{"formula": "reaction Ti(C6H6)2(g) + (CH3)2NNH2(g) → TiN(s) + 2 C6H6(g) + HN(CH3)2(g) + 1/2 H2(g)", "xc": "r²SCAN+rVV10//rev-vdW-DF2", "remark": "this method missed its lab check, putting depositions too far uphill", "reaction energy (electronic) [eV]": -4.49, "reaction free energy at 200 °C with each gas at 1 bar [eV]": -5.54, "reaction free energy at 300 °C with each gas at 1 bar [eV]": -5.73, "reaction free energy at 400 °C with each gas at 1 bar [eV]": -5.92}
{"formula": "HfCp2Cl adsorbed on Hf/N-terminated HfN(100)", "xc": "rev-vdW-DF2", "q_Bader(ads) [e]": -1.05, "change in work function due to adsorption of one adsorbate per 1.54 nm² [eV]": 0.14, "maximum harmonic vibrational wavenumber of the adsorbate [cm⁻¹]": 3146}
{"formula": "dissociation of adsorbed HCHO into adsorbed CH2 and O on Ru(0001) with 1.9 preadsorbed Cp ligands per nm²", "case": "A = 1.59 nm²", "xc": "r²SCAN+rVV10//rev-vdW-DF2", "remark": "the same calculation in rev-vdW-DF2 missed its lab check on clean surfaces' barriers; the clean surface's cell may differ in width", "E_TS(covered) − E_TS(clean), both relative to the gas phase [eV]": 0.08}
{"formula": "otherwise adsorbate-free InP(001) in the 2×4 mixed-dimer structure", "case": "reaction H2(g) + Cl* → H* + HCl(g) (exchange with a surface group; the molecule's H atom bonds to the surface group's Cl atom, and the rest of the molecule stays on the surface) at a surface In atom, H adsorbed on a neighbouring P atom, 2.77 nm² slab cell", "xc": "rev-vdW-DF2//r²SCAN+rVV10", "remark": "not checked against measurements", "activation energy with respect to the adsorbed reactant [eV]": 1.38, "energy of the transition state above the separated reactants [eV]": 1.33, "reverse activation barrier measured from the adsorbed final state [eV]": 0.35, "overall barrier height, largest energy difference between any state and a later, higher one, counting desorption [eV]": 1.38}
{"formula": "palladium monosilicide", "sg": "Pnma", "case": "suspended 0.73 nm diameter [100]-oriented nanowire, modeled as a periodic Pd8Si8 cell of 16 atoms", "xc": "PBEsol on rescaled r²SCAN geometries", "remark": "this method missed its lab check on elements' work functions; partly reconstructed from the ideal cut", "WF [eV]": 4.65}
{"formula": "Ga-O bond breaking by aqueous HF/H3O⁺ etchant in the Ga(OH)2(H2O)-OSi(OH)3 cluster model of Ga silicate", "case": "with 3 extra waters treated explicitly, 1 mol L⁻¹ preassembled etchant, metal first coordinates the incoming group", "xc": "r²SCAN-D4/SMD//B3LYP-D4", "remark": "this method missed its lab check; the change with temperature is unreliable; the metal has fewer neighbors than in many solids, so may react far more easily than its film; the metal may hold too few waters; ωB97M-V's barriers on metals are below measured ones; forms with a further bridge, which can be much lower, were left out", "log₁₀(k_TST/s⁻¹) per bond (80 °C, [preassociated etchant] = 1 M)": 6.1}
{"formula": "gaseous YPhCl2", "case": "name: dichloro(phenyl)yttrium", "xc": "ωB97X-D3(BJ)", "Y(center)–C(ligand) distance [angstrom]": 2.270, "Y(center)–Cl(ligand) distance [angstrom]": 2.453, "θ(C–Y–Cl) [°]": 118, "∠Cl–Y–Cl [°]": 124}
{"formula": "wurtzite zinc monoxide", "sg": "P63mc", "case": "S_i diffusion, path: the lowest for long-range travel, charge 0", "xc": "r²SCAN", "remark": "not checked against measurements", "migration energy ΔE_m [eV]": 0.79}